* Tl2Hg3S4 (C2/c): r2SCAN+rVV10 formation energy from the elements -0.31 eV/atom
* MnCuRbI4 (I-4): r2SCAN+U D_calc 3.92 g/cc